Calculated properties

ordered Hf0.4Ti0.6N (space group I4/mmm)
functional: r²SCAN
average DOS within approximately ±0.2 eV of the Fermi level: 0.402 states/eV per atom

Hf3Ru3BiAs2 (space group P3)
functional: LAK
average DOS within approximately ±0.2 eV of the Fermi level: 0.422 states/eV per atom